Ni3InN (Pm-3m), (100) surface
functional: r²SCAN
remark: on the NiIn side of (100), nearest to In and Ni
ΔE‡_diss from CO₂(g) (r²SCAN): 0.46 eV

Pd₄B(001) (Pm)
functional: r²SCAN
remark: on the B side of (001), C next to Pd, O to B
ΔE‡_diss from CO₂(g) (r²SCAN): 0.39 eV
final-state energy for CO₂ dissociation onto adjacent sites (r2SCAN): -0.90 eV